With r²SCAN with spin–orbit coupling, we obtain for Y2Ag3ScTe6 [#12] a hole-band spin splitting of 0.00 meV, a linear spin-splitting coefficient for holes of 0.00 eV Å, a conduction-band spin splitting of 0.00 meV and a linear spin-splitting coefficient of the conduction band of 0.00 eV Å.
With r²SCAN with spin–orbit coupling, we obtain for CsRb2InP2 [Ibam] a hole-band spin splitting of 0.00 meV, a linear spin-splitting coefficient for holes of 0.00 eV Å, a conduction-band spin splitting of 0.00 meV and a linear spin-splitting coefficient of the conduction band of 0.00 eV Å.
Calculations on Y2AgNpO8 [#12] with r²SCAN with spin–orbit coupling (remark: Its Ag is formally divalent, but has no moment here. Opposed spins weren't tried, and may lie lower and have a far wider gap, so this state and its values may be false) yield a hole-band spin splitting of 0.00 meV, a linear spin-splitting coefficient for holes of 0.00 eV Å, a conduction-band spin splitting of 0.00 meV and a linear spin-splitting coefficient of the conduction band of 0.00 eV Å.
Calculations on InPSeS3 [#1] with r²SCAN with spin–orbit coupling yield a hole-band spin splitting of 0.00 meV, a linear spin-splitting coefficient for holes of 0.08 eV Å, a conduction-band spin splitting of 6 meV and a linear spin-splitting coefficient of the conduction band of 0.10 eV Å.